KSc3O5 (space group P21/m)
functional: r2SCAN+rVV10
total magnetic moment per atom: 0.00 Bohr magnetons per atom

Hf3O20Pb7 (space group #13)
functional: r²SCAN
volume per atom: 13.2 Å^3/atom

Br4Cs2Mg (space group #62)
functional: DD-r2SCANH with spin-orbit coupling
computed bandgap energy: 7.20 eV

BSe (space group R3m)
functional: HSE06+D3
computed lowest direct bandgap: 3.87 eV
bandgap calculated with spin–orbit coupling (SOC): 2.40 eV
ρ: 4.82 g/cm³
signed distance to the hull of all other phases (positive above): 27 meV atom⁻¹